Simulation summary

rhombohedral NaN3 (R-3m), under 2.5 GPa; PBE0@PBE; calculated Eg 5.9 eV
hexagonal YSc3B8 (P6/mmm); DFT (PBEsol); shear sound speed (polycrystalline) 6.730 km s⁻¹; Debye temperature ΘD from the average sound velocity 1007 K
epsilon-ZrH2 (I4/mmm), uniaxial strain ε = -3.6% along [100]; r2SCAN meta-GGA; density of electronic states g(E) within roughly 0.2 eV on either side of the Fermi level 0.268 states/eV per atom; average vF 3.725 10⁵ m/s; orientationally averaged unscreened plasma frequency 3.510 eV; orientation-averaged ρλ product 17.77 10⁻¹⁶ Ω m²; total energy per atom referenced to zero strain 4.944 meV per atom; uniaxial stress (tension positive) -3.308 GPa
monoclinic BaMg2As2 (C2/m); PET-OMAD-S (machine-learned potential); V/N 27 Å³ per atom